Simulation summary

We ran hybrid DFT (HSE06) on ZrSrAs$_2$ (space group R$\bar{3}$m) and found that its HSE06 maximum zone-center phonon frequency without the non-analytical term correction is 213 1/cm.